Computed values

Sc6Mg2N [Fm-3m] by r2SCAN meta-GGA -> formation energy -0.48 eV atom⁻¹
LiMnCl3 [R-3] by r2SCAN meta-GGA -> formation energy -1.79 eV atom⁻¹
LaZn2Al2 [I4/mmm] by r2SCAN meta-GGA -> formation energy -0.51 eV atom⁻¹
Ti2O(PO4)2 [C2/m] by r2SCAN meta-GGA -> formation energy -2.85 eV atom⁻¹
AsTeS3 [P21/m] by DFT-LDA -> formation energy -0.01 eV atom⁻¹
HfTe5 [Cmcm] by r2SCAN meta-GGA -> formation energy -0.52 eV atom⁻¹
BeO [P42/mnm] by r2SCAN meta-GGA -> formation energy -2.96 eV atom⁻¹ [expt.: BeO (α, P63mc): formation enthalpy = -145.4 kcal/mol, or -3.153 eV/atom (298 K)]
AgGaTeSe [I212121] by HSE06 hybrid DFT -> formation energy -0.48 eV atom⁻¹
Rb4Au7Sn2 [R-3m] by r2SCAN meta-GGA -> formation energy -0.39 eV atom⁻¹
MnAuSn [F-43m] by r2SCAN meta-GGA -> formation energy -0.26 eV atom⁻¹
Rb2SnO2 [P212121] by HSE06+D3 -> formation energy -1.48 eV atom⁻¹
CsHoCdTe3 [Cmcm] by r2SCAN+rVV10 -> formation energy -1.29 eV atom⁻¹
K4ZnP2 [R-3m] by HSE06+D3 -> formation energy -0.46 eV atom⁻¹
Sc8As4S3 [R-3m] by r2SCAN meta-GGA -> formation energy -1.69 eV atom⁻¹
ordered Hg0.75Zn0.25Te [I-42m] by HSE06 hybrid DFT -> formation energy -0.36 eV atom⁻¹
Zr2CoNi [Fm-3m] by r2SCAN meta-GGA -> formation energy -0.30 eV atom⁻¹